Formula; Space group; System; Functional; Remark; Electron affinity [eV]
ScAgTe2O8(010); Cmmm; 10.7 Å film; HSEsol; -; 5.67
ordered Hf0.75Ti0.25S0.5Se1.5; C2/m; sheet, 2 layers; optPBE-vdW; -; 5.50
LiCdBO3(001); P-1; 5.5 Å film; HISS+SOC; -; 2.17
4H-AgI; P63mc; sheet, 3 layers; HISS; -; 3.52
InGa5Se5S; Cm; sheet, 2 layers; HISS; doubtful; 3.48
CaCo4Sn6; -; (001) film, about 9 Å thick (on the ordered crystal's own axes), with Ge for the outermost Sn; DFT (LDA); -; 4.75
ordered Cd0.4Hg0.4Zn0.2Te(100); I-4m2; 4.5 Å film; r2SCAN+D3(BJ)-ATM; -; 3.54
Sn2GeSi; I-42d; (110) surface, 8.6 Å film, hydrogen-capped; HISS; -; 3.21
ordered CuIn0.5Ga0.5SeTe(100); C2; 5.9 Å film; DFT (r2SCAN); -; 3.87
RbCaCl3(100); I4/mcm; 14.7 Å film; hybrid DFT (HSE06); -; 1.84
Sr2SnO4; Cmce; (110) surface, 5.2 Å film; DFT (r2SCAN); -; 1.94
ordered Sn0.6Ge0.4SSe; Cm; sheet, 2 layers; PBEsol+D3(BJ); doubtful; 5.27